the cubic Au (111)/hexagonal MoC (10-11) interface, coincidence cell 2 was studied in r²SCAN+rVV10, where its interfacial work of separation equals 3.11 J/m2, its d_min (film–substrate) equals 2.29 Å and its contact potential difference Φ(Au) − Φ(MoC) equals 1.24 eV. Within r²SCAN+rVV10, the tetragonal Sn (100)/cubic PrMg2 (110) interface is found to have an interfacial work of separation of 2.16 J/m2, a d_min (film–substrate) of 2.92 Å and a contact potential difference Φ(Sn) − Φ(PrMg2) of 0.756 eV. the cubic YB6 (111)/hexagonal Hf (0001) interface, coincidence cell 2 was studied in r²SCAN+rVV10, where its interfacial work of separation equals 3.73 J/m2, its d_min (film–substrate) equals 2.37 Å and its contact potential difference Φ(YB6) − Φ(Hf) equals -0.204 eV. the cubic CoO (100)/cubic InP (100) interface was studied in r²SCAN+rVV10, where its interfacial work of separation equals 0.988 J/m2, its d_min (film–substrate) equals 2.22 Å and its dipole potential step across the interface equals -0.430 eV. the orthorhombic Sc2S3 (001)/orthorhombic Sb2S3 (101) interface was studied in r²SCAN+rVV10, where its interfacial work of separation equals 0.595 J/m2, its d_min (film–substrate) equals 2.45 Å and its dipole potential step across the interface equals -0.251 eV. Ni (111) in contact with rutile-structured GeO2 (100) was studied in r²SCAN+rVV10 (remark: this method failed a lab check: a work of adhesion's change between two substrates), where its interfacial work of separation equals 1.22 J/m2, its adhesion energy W_ad (capped at twice the metal's surface energy) equals 1.22 J/m2 and its Young–Dupré contact angle equals 120 degrees. Within r²SCAN+rVV10, the orthorhombic La3TaO7 (100)/tetragonal BaSrTi2O6 (110) [perovskite (100)] interface is found to have an interfacial work of separation of 1.98 J/m2, a d_min (film–substrate) of 1.89 Å and a dipole potential step across the interface of -2.92 eV. Within r²SCAN+rVV10, the cubic HfO2 (111)/cubic Li2O (111) interface is found to have an interfacial work of separation of 0.708 J/m2, a d_min (film–substrate) of 1.82 Å and a dipole potential step across the interface of 2.62 eV.